First-principles data

one Cr atom on free-standing monolayer 1H-MoSe2 with O in place of one Se of the upper face (where it lands from below) was studied in r²SCAN+rVV10, where its Bader charge on the Cr atom equals 0.61 e, its Hirshfeld magnetic moment of Cr equals 4.75 μB, its total spin magnetic moment equals 6 μB and its shortest Cr-Se distance equals 2.55 Å.